formula  symmetry  system  theory  remark  ΔEf [eV]
MgCu8In3  P3m1  neutral Cu vacancy (site 1 of 4), 36-atom cell, from the pure elements  r2SCAN meta-GGA  -  0.9
trigonal SrLaIr  P3m1  neutral native La interstitial (La_i), 27-atom cell, from the pure elements  r2SCAN+SOC  doubtful: it includes the strain energy of another functional's geometry  0.6
CsPO3  Pnma  neutral O vacancy (2-fold site), 40-atom cell, from the pure elements  SCAN+rVV10  doubtful: it includes the strain energy of another functional's geometry  4.3
tetragonal Ca2RuPt3Si4  P-4m2  neutral Ca on the Si site (CaSi) (site 2 of 3), 40-atom cell, from the pure elements  AM05  doubtful: it includes the strain energy of another functional's geometry  0.9
tetragonal Ba2Cu4GeSb3  P-4m2  neutral Cu vacancy defect (VCu) (site 1 of 3), 30-atom cell, from the pure elements  r2SCAN+SOC  doubtful: it includes the strain energy of another functional's geometry  0.3
triclinic Ba2HgAsSb  P-1  neutral Ba vacancy defect (VBa) (8-fold site), 30-atom cell, from the pure elements  r2SCAN+D3(BJ)  -  4.7
SrNi2As2O8  R-3  neutral As-on-Ni antisite, 52-atom cell, from the pure elements  GGA-PBEsol  -  1.5
WIrRh2  Amm2  neutral Rh vacancy (site 3 of 3), 32-atom cell, from the pure elements  r2SCAN+SOC  doubtful: it includes the strain energy of another functional's geometry  2.2
monoclinic SnGe4Se4Te  Cm  neutral Ge vacancy defect (VGe) (site 4 of 4), 30-atom cell, from the pure elements  PET-OMAD-S (machine-learned potential)  -  0.1
RaPdO2  Cmcm  neutral Pd vacancy, 32-atom cell, from the pure elements  SCAN  doubtful: it includes the strain energy of another functional's geometry  1.3
AgCu3Zn4  P4/mmm  neutral Zn-on-Cu antisite (site 3 of 3), 32-atom cell, from the pure elements  DFT-LDA  doubtful: it includes the strain energy of another functional's geometry  0.1
SrAg2Al3  P6/mmm  neutral Xe interstitial, 36-atom cell, from the pure elements  r2SCAN meta-GGA  -  6.1